Computed values

HSE06 run on KRbIn2As2O in Cm, +2.25% shear strain between [010] and [100] finished: calculated minimum direct energy gap = 1.453 eV, strain energy E_s = 0.829 meV atom⁻¹, shear stress τ = 0.433 GPa